Within MACE-MPA-0 (machine-learned potential), Au substituting for Cu (site 1 of 2) in Cu6ZnGa (space group P-6m2) (1 in 18) is found to have a substitution energy of 0.0 eV. Within MACE-MPA-0 (machine-learned potential), Zr substituting for Ta ($\mathrm{Zr_{Ta}}$) in Ta$_2$RuCo$_5$ (space group Cmmm, No. 65) (1 out of 8) is found to have a substitution energy of 0.4 eV. Within HSE, Pt substituting for Co ($\mathrm{Pt_{Co}}$) (next to 7 Si and 1 V) in VCo$_2$Si$_3$ (space group R3m, No. 160) (1 out of 8) is found to have a substitution energy of -1.3 eV. Ga substituting for Al ($\mathrm{Ga_{Al}}$) (12-fold site) in ZrCu$_4$Al$_8$ (space group C2/m, No. 12) (1 out of 16) was studied in HSE (remark: doubtful: it includes the strain energy of another functional's geometry), where its substitution energy equals 0.2 eV. Ga substituting for Si (next to 3 C) in Ge2SiC (space group Pm) (1 in 6) was studied in r2SCAN+rVV10 (remark: doubtful: it includes the strain energy of another functional's geometry), where its substitution energy equals -0.2 eV. Within LDA, Ga substituting for Al (next to 3 As and 1 Sb) in In5Al2As4Sb3 (space group Cm) (1 in 6) (remark: doubtful: it includes the strain energy of another functional's geometry) is found to have a substitution energy of 0.3 eV. Sn substituting for P ($\mathrm{Sn_{P}}$) in Ag$_3$PSe$_4$ (space group P-43n, No. 218) (1 out of 4) was studied in LAK (remark: doubtful: it includes the strain energy of another functional's geometry), where its substitution energy equals -0.1 eV. Pb substituting for In ($\mathrm{Pb_{In}}$) (site 2 of 2) in Y$_9$In$_3$N$_2$ (space group P-3m1, No. 164) (1 out of 6) was studied in r²SCAN, where its substitution energy equals 0.1 eV. Nd substituting for La ($\mathrm{Nd_{La}}$) in LaPtGe$_3$ (space group I4mm, No. 107) (1 out of 5) was studied in PET-OMat-S (machine-learned potential), where its substitution energy equals 0.4 eV. Within HSE, P substituting for As in LaAsO4 (space group I41/a) (1 in 10) is found to have a substitution energy of -3.7 eV. Within r²SCAN, Al substituting for Sn ($\mathrm{Al_{Sn}}$) (site 6 of 8) in Au$_5$Cu$_3$Sn$_8$ (space group P3m1, No. 156) (1 out of 24) is found to have a substitution energy of -0.1 eV. Within HSE, Fe substituting for Sn ($\mathrm{Fe_{Sn}}$) in Ba$_3$Sn$_2$O$_7$ (space group I4/mmm, No. 139) (1 out of 4) (remark: doubtful: it includes the strain energy of another functional's geometry) is found to have a substitution energy of 1.8 eV. Pd substituting for Cu (site 2 of 3) in MoCu5 (space group P4/mmm) (1 in 45) was studied in GGA-PBEsol (remark: doubtful), where its substitution energy equals -0.2 eV. Ga substituting for Ge ($\mathrm{Ga_{Ge}}$) (4-fold site) in BaIrGe$_3$ (space group I4mm, No. 107) (1 out of 15) was studied in HSE, where its substitution energy equals 0.2 eV. Sb substituting for Sn ($\mathrm{Sb_{Sn}}$) (site 2 of 2) in NbMoSn$_2$S$_8$ (space group Pmm2, No. 25) (1 out of 4) was studied in SevenNet-0 (machine-learned potential) (remark: doubtful: it includes the strain energy of another functional's geometry), where its substitution energy equals 0.3 eV. Pb substituting for In ($\mathrm{Pb_{In}}$) in AuIn (space group P6$_3$/mmc, No. 194) (1 out of 16) was studied in GAM (remark: doubtful: it includes the strain energy of another functional's geometry), where its substitution energy equals 0.2 eV. Ni substituting for Fe ($\mathrm{Ni_{Fe}}$) in YFe$_2$SiP (space group I4mm, No. 107) (1 out of 10) was studied in r²SCAN, where its substitution energy equals -0.7 eV. Within BLYP, Nb substituting for W in TiV4W (space group F-43m) (1 in 4) (remark: doubtful: it includes the strain energy of another functional's geometry) is found to have a substitution energy of 0.2 eV. Al substituting for Pt ($\mathrm{Al_{Pt}}$) in TiPtTe$_4$ (space group P-3m1, No. 164) (1 out of 4) was studied in BEEF-vdW, where its substitution energy equals 0.2 eV. Within GGA-PBEsol, Cd substituting for Ti ($\mathrm{Cd_{Ti}}$) in Ti$_3$InN (space group R-3m, No. 166) (1 out of 21) is found to have a substitution energy of 2.7 eV. Within rVV10, Si substituting for As in NiAs-type AlAs (space group P63/mmc) (1 in 36) (remark: doubtful: it includes the strain energy of another functional's geometry) is found to have a substitution energy of 1.1 eV. Te substituting for S ($\mathrm{Te_{S}}$) (site 1 of 3) in Zn$_2$SSe (space group Cm, No. 8) (1 out of 9) was studied in rev-vdW-DF2 (remark: doubtful: it includes the strain energy of another functional's geometry), where its substitution energy equals 1.1 eV. Within MS1, Rb substituting for Cs ($\mathrm{Rb_{Cs}}$) in CsKPdH$_4$ (space group I-4m2, No. 119) (1 out of 4) (remark: doubtful: it includes the strain energy of another functional's geometry) is found to have a substitution energy of -0.1 eV. Within HSE, Al substituting for Cu ($\mathrm{Al_{Cu}}$) in L1₁-ordered PtCu (1 out of 16) (remark: doubtful: it includes the strain energy of another functional's geometry) is found to have a substitution energy of -2.0 eV.